{"compound": "AsBa4BiHg2Sb2", "space_group": "Pm", "method": "DFT-PBEsol", "remark": "doubtful: the cell and its end members may not have kept one structure", "ΔE_mix vs. P21/m Ba2HgAsSb and P21/m Ba2HgBiSb [meV/atom]": 12.69}